1. C40H42 (space group P-1): HSE06+D3(BJ) (remark: doubtful) harmonic mean of the directional hole effective masses 3.803 mₑ